Computed values

La$_2$Pd$_4$As$_3$P (P$\bar{4}$m2), neutral As on the Pd site (As$_{Pd}$) (site 2 of 3), 40-atom cell by r2SCAN -> density of states within about 0.4 eV of the Fermi level 0.345 states/eV per atom
MnAl2 (Fddd) by HSE06 -> density of states within about 0.4 eV of the Fermi level 0.484 states/eV per atom, spin polarisation near the Fermi level -37.86 %, largest spin moment on one atom 4.016 μB
TaW3SSe7 (P3m1) by HSE06 -> density of states within about 0.4 eV of the Fermi level 0.167 states/eV per atom
InSb (Cmcm), Ga substituting for In (site 1 of 2), 8.33% Ga by SOGGA (remark: doubtful: the k-mesh, or the interpolation on it, may be too coarse) -> density of states within about 0.4 eV of the Fermi level 0.413 states/eV per atom
HfSnS$_2$Te$_2$ (P3m1) by MS-B86bl -> density of states within about 0.4 eV of the Fermi level 0.290 states/eV per atom
AuAg$_3$In (R3m), Zn substitutional on In (Zn$_{In}$), 1 in 7 by PBEsol -> density of states within about 0.4 eV of the Fermi level 0.310 states/eV per atom
YPdAs$_2$ (C2/m) by HSE06 -> density of states within about 0.4 eV of the Fermi level 0.468 states/eV per atom
Sc$_2$HfTaC$_4$ (P2/m), neutral Sc on the Hf site (Sc$_{Hf}$), 32-atom cell by AM05 -> density of states within about 0.4 eV of the Fermi level 0.364 states/eV per atom
PdCu$_5$ (Cmmm), Cd substitutional on Cu (Cd$_{Cu}$) (site 1 of 3), 1 in 30 by r2SCAN -> density of states within about 0.4 eV of the Fermi level 0.291 states/eV per atom
EuPt$_2$Si$_2$ (C2/m) by PBEsol -> density of states within about 0.4 eV of the Fermi level 1.498 states/eV per atom, largest spin moment on one atom 6.647 μB
TaIr$_2$ (Pnma), Nb substitutional on Ta (Nb$_{Ta}$), 1 in 8 by PBEsol -> density of states within about 0.4 eV of the Fermi level 0.568 states/eV per atom
TiMn$_3$Ir$_2$Al$_2$ (P$\bar{4}$m2), Co substitutional on Mn (Co$_{Mn}$) (14-fold site), 1 in 12 by HISS -> density of states within about 0.4 eV of the Fermi level 0.227 states/eV per atom, spin polarisation near the Fermi level 54.20 %, net spin moment of the cell 48 μB, largest spin moment on one atom 4.182 μB